Heusler MgNi$_2$In(110), top layer MgNi$_2$In, then MgNi$_2$In | r2SCAN meta-GGA | half the trace of the surface stress tensor (tensile positive) 2.2 N/m
Sc2SbTe (space group P4/mmm), (100) surface, ending in half a plane of ScSb over ScTe | r2SCAN+rVV10 | half the trace of the surface stress tensor (tensile positive) 0.9 N/m
monoclinic Ca$_2$GaGeP(001) (space group P2$_1$/m, #11), top layer Ca, then Ge | r2SCAN+rVV10 | half the trace of the surface stress tensor (tensile positive) -0.9 N/m
tetragonal MgCo$_2$Si(100) (space group P4/mmm, #123), top layer a half-occupied layer of Co, then MgSi | r2SCAN meta-GGA | half the trace of the surface stress tensor (tensile positive) 1.5 N/m